First-principles data

With PBEsol on HSE06 geometries, we obtain for a Nb–S defect pair (Nb(Hf)–S(O)) in monoclinic HfO2 in P21/c, #14 (charge 0, spin 1/2, on the O site with 3 Hf at a mean 2.08 Å, about C1 symmetry, nucleus: O with 1 Nb at 2.11 Å and 3 Hf at 2.15 to 2.24 Å, 2.11 Å from the atom with the most spin, the lower in isotropic coupling's size of 2 such) an isotropic ¹⁷O hyperfine coupling a of 0.19 MHz, an axial ¹⁷O hyperfine coupling b (A∥ = a + 2b) of -3.01 MHz, a quadrupole coupling eQVzz/h of ¹⁷O of 1.02 MHz and a net spin on the atom (in its Voronoi cell) of 0.025 electrons.

Calculations on a Zn–vacancy defect pair (Zn(Al)–V(Al)) in sapphire (Al2O3) (charge -2, spin 1, about C1 symmetry, nucleus: O with 3 Al at 1.87 to 1.93 Å, with the most spin) with HSE06 yield an isotropic ¹⁷O hyperfine coupling a of -25.8 MHz, an axial ¹⁷O hyperfine coupling b (A∥ = a + 2b) of -61.3 MHz, a quadrupole coupling eQVzz/h of ¹⁷O of -13.1 MHz, a field-gradient asymmetry η of 0.20, a net spin on the atom (in its Voronoi cell) of 0.787 electrons and a net s spin on the atom (in its PAW sphere) of 0.012 electrons.